Computed values

With DFT (PBE), we obtain for fergusonite YNbO4 (C2/c) a computed Eg of 3.57 eV. Experimentally, YNbO4 (C2/c) has a band gap of 4.1 eV.